Calculated properties

compound; case; functional; remark; result
O vacancy near the amorphous HfO₂/amorphous InGaZn₄O₇ interface; 2.7 Å into the amorphous InGaZn4O7 from interface 1, at a site bonded to 1 Ga + 3 Zn; TASK; "one site in one model; the glass itself may hold the carrier; includes a wider rearrangement of the stack; not converged with the cell's size; a lower structure may be missing; the same calculation in HSE06 missed its lab check"; +2/0 trap level above the valence band edge of amorphous InGaZn₄O₇ 2.14 eV
cubic boron nitride; Ga replacing B, neutral, 1e20 defects/cm³; r²SCAN + T-matrix and Boltzmann transport; this method missed its lab check; "mean defect-induced phonon scattering rate at 3 THz 0.75 ns⁻¹; mean defect-induced phonon scattering rate at 4 THz 3.4 ns⁻¹; mean defect-induced phonon scattering rate at 6 THz 81 ns⁻¹; mean defect-induced phonon scattering rate at 8 THz 510 ns⁻¹; mean defect-induced phonon scattering rate at 12 THz 77 ns⁻¹; mean defect-induced phonon scattering rate at 16 THz 89 ns⁻¹"
In-Ga-Zn oxide (amorphous, 1:3:2 metal atomic ratio); "Ga atom (bonded to 4 O; 3.64 Å from the defect) at interstitial H (charge -1; as a hydroxyl; nearest metals Ga at 2.5 Å, Zn at 2.5 Å, Ga at 2.6 Å, In at 3.0 Å and Zn at 3.4 Å)"; r²SCAN; "such values missed their lab check; a learned potential made the glass; metals trap two of the electrons, and in HSE06 such forms are almost never as stable as charge +1"; "⁷¹Ga QCC (C_Q) 15.3 MHz; EFG asymmetry parameter η 0.80"
(0001) face of ruthenium with 25% of its hcp hollows filled by oxygen in a 2×2 superstructure; "C atom (in C2H5; bonded to 3 H and C) of the adsorbed product of the step ZnEt2 → ZnEt* + Et*, coverage 0.99 per nm²"; PBEsol ΔSCF on r²SCAN+rVV10 geometries; "its lab check passed, but had no case like this; the product may have lower forms"; C 1s core-electron binding energy (CEBE) from EF on a scale anchored to one measured line 284.32 eV
Cu(111) (clean surface); "reaction Ru(EtCp)2 → C14H17Ru* + H* (by C-H scission; Ru(EtCp)2 = bis(ethylcyclopentadienyl)ruthenium) at a full inhibitor layer of acetylacetone (enol) (bound by Hacac → C5H7O2* + ½ H2; 2.7 per nm²), less one molecule per cell,, 1.48 nm² cell, gas at 10 Pa"; transition-state theory on rev-vdW-DF2//r²SCAN+rVV10; "not checked against measurements; the inhibitors move aside, over an unknown barrier; with estimated vibrations"; "Arrhenius activation energy Ea with the adsorbed state as initial state, T = 250 °C 1.80 eV; log10[k(250 °C)/s⁻¹] for the adsorbed precursor state reacting -3.4; log10 kr (reverse reaction, kr in s⁻¹) at 250 °C 8.6; decadic logarithm of the reaction probability per incident molecule at 250 °C -15.3"
the second transition state in the aqueous cleavage of the Si-O bond of SiF3-OSi(NH2)3 (a cluster model of silicon oxynitride) by OH⁻; "3 further explicit waters, etchant at 1 mol/L, associative path; at this point: 2 H transfers"; B3LYP-D4/C-PCM; -; "Si-O bond distance (bond to the leaving group) 1.628 angstrom; imaginary frequency (absolute value) 512 1/cm"
Si (silicon); C at a substitutional site adjacent to the N interstitial, charge 0, spin 1/2, about C1 symmetry, nucleus: Si with 1 N at 1.79 Å and 3 Si at 2.33 to 2.45 Å, 3.05 Å from the atom with the most spin; HSE06; the isotropic part lacks core polarization; "isotropic part of the ²⁹Si hyperfine tensor -52.6 MHz; b(²⁹Si) (A∥ = a + 2b) -1.74 MHz"
In-Ga-Zn oxide (amorphous, 1:2:1 metal atomic ratio); "Ga atom (bonded to 5 O; to 4 O without the defect; 2.55 Å from the defect) at an O vacancy holding two H (charge +2; as one H on metal and a hydroxyl; the missing O was bonded to 1 In, 2 Ga and 1 Zn; nearest metals Ga at 1.7 Å, Ga at 2.2 Å, In at 2.4 Å, Zn at 2.5 Å and Zn at 3.6 Å)"; r²SCAN; "not checked against measurements; a learned potential made the glass; without the cell's charged background, about 0.2 eV higher per unit of positive charge; with the core hole its sign may differ"; "initial-state ΔBE(Ga 1s) vs. the Ga mean in the defect-free film -0.03 eV; initial-state gallium 1s core-electron binding energy minus that of the same atom without the defect 0.28 eV"
the fcc Ir(111) / Mo-terminated A15 Mo3Si(001) junction; listed from the bottom up, matched at 15:4 surface cells, strained by up to 1.1%, each crystal's close-packed rows turned from the last one's by 14°; PBEsol; "the same calculation in r2SCAN missed its lab check; an idealized interface"; adhesion work of Mo₃Si atop Ir 5.67 J/m²
amorphous InGaZnO₄ generated with a cooling rate of 3 K/ps; "O atom (bonded to 1 In, 1 Ga and 2 Zn; 3.11 Å from the defect) at interstitial H (charge +1; as a hydroxyl; nearest metals In at 2.6 Å, Zn at 2.6 Å, In at 2.6 Å, Ga at 2.7 Å and Zn at 2.9 Å)"; r²SCAN; "not checked against measurements; a learned potential made the glass; includes a lasting rearrangement of the glass; without the cell's charged background, about 0.2 eV higher per unit of positive charge; with the core hole its sign may differ"; "initial-state ΔBE(O 1s) vs. the O mean in the defect-free film 0.14 eV; initial-state oxygen 1s core-electron binding energy minus that of the same atom without the defect 0.04 eV"
the reaction RhO(Cp)* → Rh(Cp)* + O* on Rh(111); -; r²SCAN+rVV10//rev-vdW-DF2; "this method puts whole depositions too far uphill; the slab's lower magnetic state isn't used"; reaction energy with each species adsorbed separately -0.29 eV
layered hexagonal (held flat) AlN with Ga on 66.7% of the cation sites; stress-free, one quasi-random Ga32Al16N48 cell; PBEsol; the same calculation in HSE06 missed its lab check; calculated VBM–CBM gap (counting any defect levels) 1.93 eV
near-interface Si dangling-bond defect (two Ge neighbors, one O neighbor) in HfO₂/SiO₂/strained Si₀.₇₅Ge₀.₂₅(001) (lattice-matched in plane to Si); 0.4 Å into the Si0.75Ge0.25 from interface 4, the lower (001) face of Si0.75Ge0.25 against SiO2, total charge 0, reaction: Si-H + H′2 → Si-H′ + HH′; r²SCAN+rVV10; "one path at one site in one model; the same calculation in HSE06 missed its lab check"; reverse energy barrier 2.34 eV
three-step thermal ALD of RhAl with RhCl₃, Al(CH₃)₃ and H₂ pulses, in that order, on RhAl(110) with mixed Al–Rh termination; doses: 10 Pa for 2 s then 100 Pa for 10 s then 100 Pa for 10 s, with 5 s purges; a mean-field microkinetic model on r²SCAN+rVV10//rev-vdW-DF2 (worse than guessing on published processes); "this model missed its lab check; growth from the precursor alone may be false; saturation is unsure, as dense layers rebuild the surface; self-limited growth, off the film's composition"; "net Al loading per cycle at T = 100 °C 0.00 atoms/nm²; net Rh loading per cycle at T = 100 °C 7.5 atoms/nm²; net Al loading per cycle at T = 200 °C 0.71 atoms/nm²; net Rh loading per cycle at T = 200 °C 7.7 atoms/nm²"
GaN (gallium nitride); O replacing N adjacent to a Ga vacancy defect, charge 0, spin 1, about Cs symmetry, nucleus: Ga with 4 N at 1.93 to 1.94 Å, 1.93 Å from the atom with the most spin, mean of 2 alike; HSE06; "the ground state is unsure; the isotropic part lacks core polarization"; "smallest-magnitude principal value of the ⁶⁹Ga hyperfine tensor -44.7 MHz; intermediate-magnitude principal value of the ⁶⁹Ga hyperfine tensor -49.6 MHz; principal value of A(⁶⁹Ga) with the greatest magnitude -51.0 MHz"
Mg-doped m-Hf₀.₅Zr₀.₅O₂ (P21/c), 3.12 cat% Mg, with 1.56% compensating O vacancies; clamped to the polar phase's (001) plane at -2% biaxial strain, in its own lowest orientation, one quasi-random Zr16Hf15MgO63 cell; LDA; not checked against measurements; "direction-averaged clamped-strain static permittivity 17.3; strain-clamped static relative permittivity normal to the film, longest cell axis out of plane and unique twofold axis in plane 14.8; ε∞ (mean) 5.11; smallest principal value of εr^S (static) 14.6; middle eigenvalue of the static dielectric tensor at fixed strain 18.1; largest eigenvalue of the static dielectric tensor at fixed strain 19.3"
gas-phase dissociation Ti(OMe)4(OH2) → Ti(OMe)4 + H2O; -; PBE0-D3(BJ)//ωB97X-D3(BJ); not checked against measurements; bond dissociation energy (BDE) at 0 K 0.29 eV
amorphous In-Ga-Zn oxide (In:Ga:Zn = 1:3:6); metal with the most spin at an O vacancy (charge +1); r²SCAN; "not checked against measurements; a learned potential made the glass; the isotropic part lacks core polarization; such forms are almost never the stable ones; some sites may ionize in a larger cell"; "isotropic ⁶⁷Zn hyperfine coupling (mean over 10 sites where that is Zn) 315 MHz; isotropic ⁶⁷Zn hyperfine coupling (lowest of 10 sites where that is Zn) 168 MHz; isotropic ⁶⁷Zn hyperfine coupling (highest of 10 sites where that is Zn) 497 MHz; scatter (1σ) of the isotropic ⁶⁷Zn hyperfine coupling (over 10 sites where that is Zn) 112 MHz"
(benzene)(1,3-cyclohexadiene)ruthenium adsorbed on amorphous HfO2 with 6.7 OH per nm²; coverage 0.84 per nm², intact; RPBE-D3//r²SCAN+rVV10; "not checked against measurements; one small patch, and a learned potential made the glass"; E_ads (negative for stable adsorption) -1.30 eV
hydroxylated monoclinic ZrO₂ (1̄11) surface with a bridging OH density of 4.5 nm⁻²; "reaction Ru(tmm)(CO)3 → Ru(tmm)(CO)2* + CO (Ru(tmm)(CO)3 = tricarbonyl(trimethylenemethane)ruthenium) at a full inhibitor layer of trimethoxy(propyl)silane (bound by Si(nPr)(OMe)3 + H* → SiC5H13O2* + CH4O; 2.3 per nm²), 1.33 nm² cell, gas at 10 Pa"; transition-state theory on HSE06-D3(BJ)//r²SCAN+rVV10; "not checked against measurements; from a constrained structure, not a true saddle; with estimated vibrations"; log10[k(250 °C)/s⁻¹] for the adsorbed precursor state reacting -41.2
layer of I adatoms on the Al-terminated (110) surface of Al₃Ti; 1.4 nm² cell; r²SCAN+rVV10//rev-vdW-DF2; not checked against measurements; "average formation energy per adsorbed species at 0.7 per square nanometre, relative to I2 in the gas phase -1.70 eV; average formation energy per adsorbed species at 2.1 per square nanometre, relative to I2 in the gas phase -1.72 eV; average formation energy per adsorbed species at 2.9 per square nanometre, relative to I2 in the gas phase -1.73 eV; average formation energy per adsorbed species at 3.6 per square nanometre, relative to I2 in the gas phase -1.73 eV; average formation energy per adsorbed species at 4.3 per square nanometre, relative to I2 in the gas phase -1.74 eV; average formation energy per adsorbed species at 5.0 per square nanometre, relative to I2 in the gas phase -1.68 eV"
the reaction CH3C(CH2)NCCHN* → CH3C(CH)NCCHN* + H* on Al/Co-terminated CoAl(110); -; r²SCAN+rVV10//rev-vdW-DF2; "not checked against measurements; the energy of spin polarization is rev-vdW-DF2's; the slab's lower magnetic state isn't used"; reaction energy with each species adsorbed separately -0.44 eV
Ge DB backed by three Ge atoms near the Ge(001)/GeO₂ interface, interface model 2; 0.2 Å into the Ge from interface 2, total charge 0, reaction: Ge• + H2 → Ge-H + H; r²SCAN + transition-state theory with a kT/h prefactor; "one path at one site in one model; the released atom ends up bonded, not free; not checked against measurements"; "log₁₀ of the forward reaction rate (s⁻¹) including zero-point energy at 125 °C -3.0; log₁₀ of the forward reaction rate (s⁻¹) including zero-point energy at 400 °C 3.7; base-10 logarithm of the reverse rate constant (s⁻¹) including zero-point energy at 125 °C -0.9; base-10 logarithm of the reverse rate constant (s⁻¹) including zero-point energy at 400 °C 5.0"
methyl-functionalized amorphous SiO₂ (model of SiOCH) with 2.8 Si-CH₃/nm² and 1.4 OH/nm²; reaction O-H* + Ge2H6 → O-GeH3* + GeH4, 1.45 nm² cell; optB88-vdW//r²SCAN+rVV10; "r2SCAN+rVV10 missed its lab check on barriers; one patch of a glass that a learned potential made; the slab may have a lower form"; "surface reaction barrier starting from the adsorbed state 2.07 eV; apparent activation energy relative to the separated reactants 1.46 eV"